{"formula": "NbVS4", "sg": "C2/m", "xc": "SevenNet-0 (machine-learned potential)", "remark": "doubtful: it includes the strain energy of another functional's geometry", "formation energy [eV/atom]": -0.90}